First-principles data

r2SCAN predicts that tetragonal BeCO$_3$ in #136 has a formation enthalpy of -2.01 eV atom⁻¹. As measured, BeCO3 (phase not stated) has a formation enthalpy of -245 kcal/mol (298.15 K).